GeZn2O3 (Cm)
functional: SevenNet-0 (machine-learned potential)
remark: without LO-TO splitting
ω_max(Γ): 593 1/cm

In2GaP3 (Imm2)
functional: r²SCAN
calculated band gap: 1.3 eV

Ni₄YZn₈ (I4/mmm)
functional: PBE
maximum local spin moment: 0.000 μ_B

AgCu₂Sn (Pm), [001] axis strained uniaxially by +1.2%
functional: r²SCAN
cell volume per atom: 16 Å³/atom